First-principles data

the coincidence interface of tetragonal MoSi2(110) with Ta-terminated WC-type TaN(0001), matched at 4:9 surface cells, rotated by 0.1°, TaN strained by 2.8% and 2.5%
functional: r2SCAN+rVV10
remark: not checked against measurements; an idealized interface
W_cl inside MoSi2 (interfacial MoSi2 layer stays attached): 4.34 J m⁻²

the coincidence interface of tetragonal MoSi2(110) with N-terminated wurtzite AlN(000-1), matched at 4:9 surface cells, rotated by 0.1°, AlN strained by -2.8% and -3.1%
functional: GGA-PBEsol
remark: not checked against measurements; an idealized interface; a lower structure may exist
W_cl inside MoSi2 (interfacial MoSi2 layer stays attached): 3.52 J m⁻²